First-principles data

## AlSc4InN6 (C2/m)
DFT-PBEsol results
directionally averaged hole effective mass (harmonic mean): 0.491 m_0

## ScAlO3 (R32)
revPBE results
remark: doubtful
directionally averaged hole effective mass (harmonic mean): 1.761 m_0

## Sn3Ge2SiN8 (Pm)
mBJ results
remark: doubtful
directionally averaged hole effective mass (harmonic mean): 2.323 m_0

## SnSiGeO6 (P1)
r2SCAN+rVV10 results
directionally averaged hole effective mass (harmonic mean): 3.691 m_0